Crystal, Space group, Functional, Remark, Energy of mixing from K2LiAlH6 and Na2LiAlH6 in the Fm-3m structure [meV/atom]
KNaLiAlH6, F-43m, DFT-r2SCAN, doubtful: the cell and its end members may not have kept one structure, 8.364